DFT results

clean ruthenium (0001) surface, reaction Ru(dmbd)(CO)3 → Ru(dmbd)(CO)2* + CO* (Ru(dmbd)(CO)3 = tricarbonyl(2,3-dimethylbutadiene)ruthenium) at a full inhibitor layer of aniline (bound by aniline → C6H6N* + ½ H2; 1.9 per nm²), less one molecule per cell,, supercell area of 1.57 nm² by r2SCAN+rVV10 (remark: not checked against measurements) -> ΔE, separated reactants → adsorbed products -4.82 eV